Crystal  Space group  Case  Functional  Remark  Result
LiLa2O3H  Immm  (010) surface, d_slab = 3.7 Å  MACE-MPA-0 (machine-learned potential)  -  surface energy γ 0.79 J/m²
Ca2CoMoO6  I4/m  -  DFT-r2SCAN  doubtful: two programs disagree under PBEsol  spin polarization ratio near the Fermi energy -95.14 %